compound, symmetry, method, cell volume per atom [Å³ per atom]
CdIn₂SiAsP₃, "Cm, No. 8", r²SCAN+rVV10, 23.8